formula	symmetry	functional	remark	bulk modulus [GPa]
Nb₃W₂Mo₄	No. 164	PET-MAD-S 1.6 (machine-learned potential)	-	172
CoCuAgAl₂	No. 63	EAM (force field)	-	117
Ga₃NPSb	No. 8	MACE-MPA-0 (machine-learned potential)	-	59
ordered AgAlSTe₀.₅Se₀.₅	No. 1	PBEsol	-	62
Pt₇SnSb₂	No. 139	PBEsol	-	194
Ti6Ru5Ir	Immm	PBEsol	-	238
Ca₃NiAl₃Si₂	No. 189	PET-OMat-S (machine-learned potential)	-	69
La₂RhPt₃Si₄	No. 115	PET-OMAD-S (machine-learned potential)	-	145
IrNiO4	I41md	r2SCAN	doubtful	226
RhNi₂Te₆	No. 162	PBEsol	-	64
ordered Mg₀.₅Cd₀.₂₅Zn₀.₂₅Te	No. 160	MACE-MPA-0 (machine-learned potential)	-	37
ZnPbSe₂	No. 123	LDA	-	66
Mo₅Ag	No. 12	PBEsol	-	250
Cd5ZnS2Se4	P31m	PBEsol	-	57
Fe4Co5Al3	Imm2	PET-OMat-S (machine-learned potential)	-	202
Y₂ScIrGa₃Sn₂	No. 38	PBEsol	-	88